Calculated properties

Within r2SCAN with the RPA's correction, a neutral vacancy on the Zn sublattice (V_Zn) in wurtzite-derived Zn3MoN4 is found to have a zinc vacancy energy E_vac with the random-phase approximation (RPA) correction of 5.33 eV.

A neutral vacancy on the Zn sublattice (V_Zn) in ZnWN2 (space group P63/mmc, hexagonal) was studied in r2SCAN with the RPA's correction, where its zinc vacancy energy E_vac with the random-phase approximation (RPA) correction equals -0.40 eV.